First-principles data

compound, space group, system, method, remark, result
zinc-blende GaAs, F-43m, "B on Ga's site next to Ga on As's site, in its lowest form at each charge", DD-r2SCAN, -, "ΔV_rel (q = -1, E_F = E_V) -17.4 Å³; relaxation volume (charge state -1, electron reservoir at the CBM) -35.6 Å³; lowest (most negative or least positive) strain derivative of the formation energy among defect orientations, (001) biaxial tension, charge state -1, Fermi level at the valence band maximum 66 meV/%; (dE_f/dε_∥)_max over orientations, (001) biaxial strain, tension positive, q = -1, E_F = E_VBM 107 meV/%; strain sensitivity of the defect formation energy under [110] uniaxial tensile stress, signed minimum over orientations (q = -1, Fermi level at VBM) 25 meV/%; max. dE_f/dε over orientations (uniaxial stress ∥ [110], tensile ε > 0, q = -1, E_F = E_VBM) 75 meV/%"
rhombohedral LaAlO₃, -, "Mn at an interstitial site (Mnᵢ), in the lowest form on its migration path", hybrid DFT (HSE06), "rough, as the host's stress is far from linear; a rival form or path lies close; not checked against measurements", "ΔV_rel (q = +2, E_F = E_V) 18.5 Å³; relaxation volume (charge state +2, electron reservoir at the CBM) 15.6 Å³"
Si, -, "Ga at a substitutional site paired with Pt at a substitutional site (Ga(Si)–Pt(Si)), in its lowest form at each charge", hybrid DFT (HSE06), -, "ΔV_rel (q = +1, E_F = E_V) 2.1 Å³; relaxation volume (charge state +1, electron reservoir at the CBM) -0.7 Å³; change in formation energy per unit tensile biaxial strain in the (001) plane for charge state +1 with the Fermi level at the valence band maximum -16 meV/%; strain sensitivity of the defect formation energy under [110] uniaxial tensile stress, signed minimum over orientations (q = +1, Fermi level at VBM) -13 meV/%; max. dE_f/dε over orientations (uniaxial stress ∥ [110], tensile ε > 0, q = +1, E_F = E_VBM) -2 meV/%"
wurtzite GaN, P63mc, "B on Ga's site next to Cd on Ga's site, in its lowest form at each charge", hybrid DFT (HSE06), not checked against measurements, "ΔV_rel (q = -1, E_F = E_V) -5.1 Å³; relaxation volume (charge state -1, electron reservoir at the CBM) -11.2 Å³; change in formation energy per unit tensile biaxial strain in the (001) plane for charge state -1 with the Fermi level at the valence band maximum 110 meV/%; strain sensitivity of the defect formation energy under [100] uniaxial tensile stress, signed minimum over orientations (q = -1, Fermi level at VBM) 14 meV/%; max. dE_f/dε over orientations (uniaxial stress ∥ [100], tensile ε > 0, q = -1, E_F = E_VBM) 51 meV/%"
theta-Al₂O₃, -, "substitutional N on the O site paired with H at an interstitial site (N(O)–Hᵢ), in its lowest form at each charge", hybrid DFT (HSE06), the pair may not be bound; not checked against measurements, "ΔV_rel (q = +2, E_F = E_V) 6.7 Å³; relaxation volume (charge state +2, electron reservoir at the CBM) 21.3 Å³; change in formation energy per unit tensile biaxial strain in the (001) plane for charge state +2 with the Fermi level at the valence band maximum -297 meV/%; dE^f/dε under [100] uniaxial tension, charge state +2, E_F = E_V -156 meV/%"
CuAu-type In₀.₅Ga₀.₅As, -, "substitutional Be on the Ga site paired with H at an interstitial site (Be(Ga)–Hᵢ), an ordered alloy, in its lowest form at each charge", DFT (r2SCAN), not checked against measurements, "defect relaxation volume for q = 0 -0.3 Å³; formation energy sensitivity to equibiaxial tensile strain in the (001) plane for the defect with charge 0, ∂E_form/∂ε -12 meV/%; min. dE_f/dε over orientations (uniaxial stress ∥ [100], tetragonal cell, tensile ε > 0, q = 0) -28 meV/%; max. dE_f/dε over orientations (uniaxial stress ∥ [100], tetragonal cell, tensile ε > 0, q = 0) 16 meV/%"
4H-SiC, P63mc, "B on C's site next to Be on Si's site, in its lowest form at each charge", hybrid DFT (HSE06), the pair may not be bound; not checked against measurements, "ΔV_rel (q = -3, E_F = E_V) 4.8 Å³; relaxation volume (charge state -3, electron reservoir at the CBM) 3.7 Å³; change in formation energy per unit tensile biaxial strain in the (001) plane for charge state -3 with the Fermi level at the valence band maximum -33 meV/%; strain sensitivity of the defect formation energy under [100] uniaxial tensile stress, signed minimum over orientations (q = -3, Fermi level at VBM) -15 meV/%; max. dE_f/dε over orientations (uniaxial stress ∥ [100], tensile ε > 0, q = -3, E_F = E_VBM) -13 meV/%"
MgO, -, "Sn at an interstitial site (Snᵢ), in the lowest form on its migration path", hybrid DFT (HSE06), not checked against measurements, "ΔV_rel (q = +2, E_F = E_V) 38.6 Å³; relaxation volume (charge state +2, electron reservoir at the CBM) 59.3 Å³"